DFT results

With DFT (r2SCAN), we obtain for Ni7Pt5 intermetallic (space group P2) a magnetic moment per atom of 0.62 μB/atom. Calculations on Tl2PaPuSe4 (space group P2/m) with r2SCAN+rVV10 yield a magnetic moment per atom of 0.00 μB/atom.